First-principles data

With r2SCAN meta-GGA, we obtain for the (110) Ti₄Ag₃ surface (space group I4/mmm, tetragonal) (film thickness 4.1 Å) an avg. NN distance rNN of 2.729 Å, a slab thickness between the outermost nuclei of 2.030 Å and a shortest interatomic contact of 2.674 Å.
With r2SCAN meta-GGA, we obtain for the (010) surface of Mg2Pt3Al (space group Cmmm) (12.3 Å film) an avg. NN distance rNN of 2.648 Å, a slab thickness between the outermost nuclei of 10.72 Å and a shortest interatomic contact of 2.540 Å.
Calculations on a (110)-oriented film of RbScO₂ (~10 Å thick, indexed on the ordered crystal's axes, outermost Rb replaced by Cs) with DFT (PBEsol) yield an avg. NN distance rNN of 2.158 Å, a thickness excluding van der Waals radii of 9.064 Å and a nearest-neighbor distance between a substituted site and the rest of the film of 2.982 Å.
Calculations on the (11-20) surface of Ta4GaGeC2 (space group P-6m2) (6.3 Å film) with r2SCAN meta-GGA yield an avg. NN distance rNN of 2.238 Å, a slab thickness between the outermost nuclei of 5.245 Å and a shortest interatomic contact of 2.057 Å.
Calculations on the (110) BaCaHgBi₂ surface (space group Cmc2₁, orthorhombic) (film thickness 9.4 Å) with DFT (PBEsol) yield an avg. NN distance rNN of 3.112 Å, a slab thickness between the outermost nuclei of 9.049 Å and a shortest interatomic contact of 2.904 Å.
Calculations on the (11-20) Y₂PTe surface (space group P6₃/mmc, hexagonal) (film thickness 4.1 Å) with r2SCAN meta-GGA yield an avg. NN distance rNN of 2.756 Å, a slab thickness between the outermost nuclei of 3.096 Å and a shortest interatomic contact of 2.661 Å.
Calculations on the (110) surface of Ta2AuAl (space group P4/mmm) (4.0 Å film) with r2SCAN meta-GGA yield an avg. NN distance rNN of 2.750 Å, a slab thickness between the outermost nuclei of 2.047 Å and a shortest interatomic contact of 2.722 Å.
Calculations on a (100)-oriented surface of ZrS₂ (zirconium disulfide) (space group P2₁/m, monoclinic) (film thickness 9.6 Å) with HSE06 hybrid DFT yield an avg. NN distance rNN of 2.542 Å, a slab thickness between the outermost nuclei of 7.619 Å and a shortest interatomic contact of 2.485 Å.
Calculations on the (010) Ca₃Ga₂Ge₄ surface (space group C2/m, monoclinic) (film thickness 8.2 Å) with r2SCAN meta-GGA yield an avg. NN distance rNN of 2.654 Å, a slab thickness between the outermost nuclei of 6.524 Å and a shortest interatomic contact of 2.460 Å.
Calculations on the (110) MnP-type iridium monosilicide surface (space group Pnma, orthorhombic) (film thickness 9.8 Å) with r2SCAN meta-GGA yield an avg. NN distance rNN of 2.359 Å, a slab thickness between the outermost nuclei of 9.060 Å and a shortest interatomic contact of 2.302 Å.
With r2SCAN meta-GGA, we obtain for the (110) surface of Ta2CN (space group Cmc21) (4.1 Å film) an avg. NN distance rNN of 2.076 Å, a slab thickness between the outermost nuclei of 2.977 Å and a shortest interatomic contact of 2.016 Å.
With r2SCAN meta-GGA, we obtain for the (100) Sc₂Ni₂In surface (space group P4/mbm, tetragonal) (film thickness 3.5 Å) an avg. NN distance rNN of 2.482 Å, a slab thickness between the outermost nuclei of 2.389 Å and a shortest interatomic contact of 2.463 Å.
With r2SCAN meta-GGA, we obtain for the (100) surface of Pt2CuAl (space group I4/mmm) (6.0 Å film) an avg. NN distance rNN of 2.590 Å, a slab thickness between the outermost nuclei of 4.200 Å and a shortest interatomic contact of 2.557 Å.
Calculations on the (101) RbMnP surface (space group P4/nmm, tetragonal) (film thickness 14.5 Å) with r2SCAN meta-GGA yield an avg. NN distance rNN of 2.642 Å, a slab thickness between the outermost nuclei of 13.47 Å and a shortest interatomic contact of 2.197 Å.
With r2SCAN meta-GGA, we obtain for a (100)-oriented surface of GaSb (gallium antimonide) (space group I-4m2, tetragonal) (film thickness 13.6 Å) an avg. NN distance rNN of 2.807 Å, a slab thickness between the outermost nuclei of 11.21 Å and a shortest interatomic contact of 2.788 Å.
With r2SCAN meta-GGA, we obtain for the (10-10) surface of ZrNiAl (space group P-62m) (11.8 Å film) an avg. NN distance rNN of 2.537 Å, a slab thickness between the outermost nuclei of 10.49 Å and a shortest interatomic contact of 2.425 Å.